Within HSE06, TiC (titanium(IV) carbide) (Cmmm) is found to have an E_f of -0.17 eV/atom. In experiments on TiC (Fm-3m), the formation enthalpy is -184.1 kJ/mol (298.15 K, oxygen bomb calorimetry).